At the GGA-PBEsol level, a junction of two bcc Mo(110) electrodes separated by O at 7.1 atoms per nm² (listed from the bottom up, close-packed rows parallel) (remark: the same calculation in r2SCAN missed its lab check; an idealized interface; a lower structure may exist) shows an interface-stack work of separation, weakest plane of 3.41 J/m2.
According to r²SCAN, the (31-44) TB in h.c.p. Ru (remark: not checked against measurements) has a separation energy of 4.65 J/m2.
According to HSE, the Σ21 (4-21)[11-2] symmetric tilt grain boundary in rock-salt MgO (remark: not checked against measurements) has a separation energy of 2.11 J/m2.
At the RPBE level, the Σ17(410)[001] STGB in fcc Cu (remark: not checked against measurements) shows a separation energy of 1.94 J/m2.
At the r²SCAN level, the Σ85 (760)[001] symmetric tilt grain boundary in fcc Rh (remark: not checked against measurements; a lower structure may exist; may depend on the cell's size) shows a separation energy of 4.38 J/m2.
At the GGA-PBEsol level, the Σ83 (735)[11-2] symmetric tilt grain boundary in rock-salt TaC (remark: not checked against measurements) shows a separation energy of 4.43 J/m2.
According to GGA-PBEsol, the face-centred cubic Ir(111) / O / face-centred cubic Ir(111) stack with O at 6.9 × 10¹⁴ cm⁻² (listed from the bottom up, close-packed rows parallel, the two leads aligned) (remark: the same calculation in r2SCAN missed its lab check; an idealized interface) has an interface-stack work of separation, weakest plane of 2.89 J/m2.
According to RPBE, the Σ59(7-13)[11-2] symmetric tilt GB in fcc Al (remark: not checked against measurements) has a separation energy of 1.38 J/m2.
According to RPBE, the Σ25 (710)[001] symmetric tilt grain boundary in bcc W (remark: not checked against measurements) has a separation energy of 5.47 J/m2.
According to RPBE, the Σ15 (5-12)[11-2] symmetric tilt grain boundary in bcc Fe (remark: not checked against measurements) has a separation energy of 3.09 J/m2.
At the GGA-PBEsol level, the Σ13 (510)[001] symmetric tilt grain boundary in bcc Ta (remark: not checked against measurements) shows a separation energy of 4.34 J/m2.
At the GGA-PBEsol level, CsCl-structured RuAl(110) on both sides of 7.9 B atoms per square nanometre (listed from the bottom up, close-packed rows parallel) (remark: the same calculation in r2SCAN missed its lab check; an idealized interface) shows an interface-stack work of separation, weakest plane of 4.75 J/m2.